First-principles data

formula & space group & system & theory & remark & result \\
\hline
As3 S1 Sn4 & Cmmm & Sn$_{As}^{×}$ (site 1 of 2), cell size N$_{atoms}$ = 32 & DFT-r2SCAN & - & electronic DOS in a window of about ±0.4 eV centered on the Fermi energy 0.396 states/eV per atom \\
Ti2RhSi2 & P4/mbm & (100) surface, 9.1 Å film & DFT-HSE06 & doubtful: it includes the strain energy of another functional's geometry & surface formation energy 2.50 J/m^2 \\